First-principles data

TaCp(CO) adsorbed on Si-terminated TaSi2(10-12); rev-vdW-DF2 (remark: this method missed its lab check; the surface itself rearranges); formation energy relative to Ta(s), CH$_4$(g), H$_2$O(g) and H$_2$(g) 5.01 eV
adsorbed CH$_2$C(O)NC on Ru(10$\bar{1}$5); r²SCAN+rVV10//rev-vdW-DF2 (remark: the same calculation in rev-vdW-DF2 missed its lab check); energy of formation from CH$_4$(g), NH$_3$(g), H$_2$O(g) and H$_2$(g) 3.25 eV
SiI3 adsorbed on Co/Si-terminated CoSi2(110); optB88-vdW//rev-vdW-DF2 (remark: the same calculation in rev-vdW-DF2 missed its lab check; some starts fell apart, so it may be short-lived); energy of formation from HI(g), SiH$_4$(g) and H$_2$(g) -3.94 eV
TaCp(CO)2 adsorbed on N-terminated ε-TaN(10-11); RPBE//rev-vdW-DF2 (remark: the same calculation in rev-vdW-DF2 missed its lab check); formation energy relative to Ta(s), CH$_4$(g), H$_2$O(g) and H$_2$(g) 7.59 eV
adsorbed CH$_3$CCHCCH$_2$ on Al/Ir-terminated IrAl(110); r²SCAN+rVV10//rev-vdW-DF2 (remark: the same calculation in rev-vdW-DF2 missed its lab check); ΔE$_f$ [CH$_4$(g)/H$_2$(g) reference] 5.21 eV
N on O's site in amorphous In-Ga-Zn oxide (In:Ga:Zn = 3:1:1), at an O site originally bonded to Zn at 2.00 Å, Zn at 2.06 Å, In at 2.12 Å, In at 2.21 Å, Fermi level at the conduction band minimum, against ½N2 and ½O2; hybrid DFT (HSE06) (remark: a learned potential made the glass; not checked against measurements, and a related check on crystals missed; one site in one model); formation energy in charge state +1 5.26 eV; formation energy in charge state -1 4.14 eV
adsorbed SiClN(CH$_3$)$_2$ on the Ni-terminated (100) surface of δ-Ni$_2$Si (axis convention b < a < c); r²SCAN+rVV10//rev-vdW-DF2 (remark: the same calculation in rev-vdW-DF2 missed its lab check); formation energy w.r.t. CH$_4$(g), NH$_3$(g), SiH$_4$(g), HCl(g) and H$_2$(g) -1.18 eV
adsorbed CH$_3$N(CH$_2$)CH$_3$ on Mo(110); r²SCAN+rVV10//rev-vdW-DF2 (remark: the same calculation in rev-vdW-DF2 missed its lab check); energy of formation from CH$_4$(g), NH$_3$(g) and H$_2$(g) 1.59 eV
self-trapped holes (a peroxide at charge +2) in amorphous In-Ga oxide (In:Ga = 2:1), on atoms within a few Å of an O site at the top of the valence band, originally bonded to Ga at 1.94 Å, In at 2.14 Å, In at 2.14 Å, Fermi level at the conduction band minimum, against the perfect film; HISS (remark: a learned potential made the glass; not checked against measurements, and a related check on crystals missed; one site in one model); formation energy in charge state +2 3.37 eV
near-interface N vacancy in SiO$_2$/Si$_3$N$_4$, 0.7 Å into the amorphous Si3N4 from interface 1, at a site bonded to 3 Si, Fermi level at the VBM of amorphous Si3N4, against N2 molecules; DFT (r2SCAN) (remark: one site in one model; not checked against measurements); defect formation energy in charge state 0 4.70 eV; defect formation energy in charge state -1 6.90 eV
Ni(EtCp) adsorbed on Ni/Si-terminated NiSi(111); rev-vdW-DF2 (remark: this method missed its lab check); formation energy relative to Ni(s), CH$_4$(g) and H$_2$(g) 4.96 eV
CH$_3$NCH* on ScSi(010) (Sc/Si termination, cell with c < a < b); optB88-vdW//rev-vdW-DF2 (remark: the same calculation in rev-vdW-DF2 missed its lab check); energy of formation from CH$_4$(g), NH$_3$(g) and H$_2$(g) 1.69 eV